Computed values

## Fr3SeTe in No. 143, I replacing Se (I_Se), 1 of 6 replaced
PBEsol results
remark: doubtful
substitution energy: -0.61 eV

## Sc7As2Te2 in Imm2, neutral Te interstitial, 33-atom cell, from the pure elements
TM results
remark: doubtful: it includes the strain energy of another functional's geometry
formation energy: -0.29 eV

## AsBiK2Rb4 in No. 156
HSE06 results
theoretical band gap: 0.32 eV

## Al2In2N3P in No. 156
r²SCAN results
density of states within about 0.4 eV of the Fermi level: 0.129 states/eV per atom

## yttrium scandium nitride YScN2 in No. 160, neutral interstitial N (N_i), supercell size: 48 atoms
r2SCAN+D3(BJ) results
remark: doubtful: the result may have an error that comes from the set-up or the analysis
largest spin moment on one atom: 0.163 μB

## nickel tungsten oxide NiWO4 in No. 14, (001) slab, 5.0 Å thick film
r2SCAN+SOC results
largest spin moment on one atom: 1.651 μB
largest orbital moment on one atom, in size: 0.094 μB

## radium magnesium sulfide RaMg2S3 in No. 71, (010) slab, 5.2 Å thick film
HSE06 results
mean distance to the nearest neighbour: 2.576 Å
distance between the film's outermost nuclei: 2.957 Å
shortest distance between two atoms: 2.433 Å

## titanium palladium silicide Ti2PdSi2 in No. 127
PBEsol results
lowest optical phonon at the zone centre (negative if imaginary): 110.9 cm⁻¹